Computed values

Calculations on a Zn atom (neighbours O at 1.95, 2.00 and 2.05 Å; H at 1.75 Å; nearest metal Ga at 2.94 Å; 1.75 Å from the defect) at an O vacancy holding one H (charge +1; as H on metal; the missing O was bonded to 3 In and 1 Zn; nearest metals Zn at 2.0 Å, In at 2.0 Å, In at 2.7 Å, In at 3.1 Å and Ga at 3.3 Å) in a-InGaZnO<sub>4</sub> model prepared by cooling at 3 K/ps with r²SCAN (remark: not checked against measurements; a learned potential made the glass; without the cell's charged background, about 0.2 eV higher per unit of positive charge; with the core hole its sign may differ) yield a Zn 1s XPS binding energy shift (initial-state approximation) referenced to the mean of all Zn sites in the defect-free film of 0.57 eV and a Zn 1s BE shift (initial state only, same atom, defective minus pristine) of 0.68 eV.